{"compound": "bilayer of GaSe-type In2SSe (Se-In-In-S from the bottom) on InSe in AbbA AbbA stacking", "system": "stacking listed bottom to top, anions in uppercase, layers strained to a common in-plane lattice constant", "method": "optB86b-vdW", "remark": "not checked against measurements; sensitive to the choice of valence shells", "stacking energy relative to AbbA BccB [meV per unit cell]": 88.29, "interlayer spacing d (between the facing atomic planes) [Å]": 3.753}